Formula & Space group & Theory & Remark & Formation energy [eV per atom] \\
\hline
AlNi2In & P63/mmc & r²SCAN+rVV10 & - & -0.4 \\
trigonal Ir₄Cu₃Ge₂ & P-3m1 & r²SCAN+rVV10 & - & -0.1 \\
tetragonal NiPt₂Zr & P4/mmm & optPBE-vdW & - & -0.9 \\
cubic KCsGeCl₆ & F-43m & HSE & - & -1.5 \\
tetragonal Co₂ReTi₃ & P4/mmm & PET-OMat-S (machine-learned potential) & - & -0.4 \\
monoclinic Ga₂SeS & P2/m & PET-OMat-S+D3(BJ) (machine-learned potential) & - & -0.6 \\
Ba2CaCdC4O12 & Pm & PBEsol+D3(BJ) & doubtful: it includes the strain energy of another functional's geometry & -2.3 \\
CaSnO3 & C2/m & rVV10 & - & -2.4 \\
tetragonal Ni₂As & P4/nmm & rev-vdW-DF2 & doubtful: it includes the strain energy of another functional's geometry & -0.2 \\
V2Mn3 & I4/mmm & HSE & doubtful: a missing or small moment may come from starting with too little spin, or none & 0.8 \\
KZn2AlS4 & I-42m & r²SCAN+D3(BJ)+SOC & - & -1.1 \\
trigonal V₄TaCN₄ & P3m1 & AM05 & doubtful: it includes the strain energy of another functional's geometry & -1.0 \\
IrCuAl4 & I422 & MS-PBEl & - & -0.5 \\
orthorhombic PtBaH₄ & Immm & OFR2 & - & -0.6 \\
monoclinic ScGaK₂O₄ & P2/m & LDA & doubtful: it includes the strain energy of another functional's geometry & -2.6 \\
monoclinic AsSeI & P2₁/m & HSE06+D3(BJ) & - & -0.3 \\
orthorhombic In₄S₄TeSe & Imm2 & SOGGA & doubtful: it includes the strain energy of another functional's geometry & -0.4 \\
rhombohedral NiSrF₆ & R-3m & r²SCAN & - & -2.7 \\
tetragonal VCu₂KO₄ & I-42m & GGA-PBEsol & - & -1.5 \\
tetragonal B₂CS & I-42d & GGA-PBEsol & - & -0.2 \\
tetragonal ZrHfO₄ & P-42₁m & HSE & doubtful: it includes the strain energy of another functional's geometry & -3.6 \\
triclinic BiSb₃P₄Te₄ & P1 & r²SCAN+D3(BJ) & - & 0.1 \\
TaNbRu & Fmmm & HSE & doubtful: it includes the strain energy of another functional's geometry & -0.2 \\
tetragonal SnVZr & I4/mmm & GGA-PBEsol & - & -0.3 \\
tetragonal AlGaCu₂Te₄ & I-4 & MS-B86bl & - & -0.3 \\
YScAu2Ge2 & P3m1 & GGA-PBEsol & - & -0.9 \\
orthorhombic Ga₄In₂PAs₅ & Pmm2 & GGA-PBEsol & - & -0.3 \\
rhombohedral PtNiH₆ & R-3 & rSCAN & doubtful: it includes the strain energy of another functional's geometry & 0.1 \\
Zn2GeSiP4 & I-4 & PBEsol+D3(BJ) & doubtful: it includes the strain energy of another functional's geometry & -0.2 \\
orthorhombic PtCsFrH₂ & Cmcm & MS2 & - & -0.2 \\
trigonal Hf₂LiN₃ & P-3m1 & GGA-PBEsol & - & -1.7 \\
triclinic Mg₆S₃OSe₂ & P1 & HSE & - & -1.6 \\